Computed values

* Fm-3m ScN(100) on Pmc21 AlGaN2(010) [wurtzite (10-10)]: r2SCAN+rVV10 with HSE06 band edges valence band offset Ev(ScN) − Ev(AlGaN2) 1.78 eV, conduction band offset Ec(ScN) − Ec(AlGaN2) -1.68 eV
* ThOTe(001)/GaAs(100) heterojunction: r2SCAN+rVV10 with HSE06 band edges valence band offset Ev(ThOTe) − Ev(GaAs) -0.658 eV, conduction band offset Ec(ThOTe) − Ec(GaAs) -1.42 eV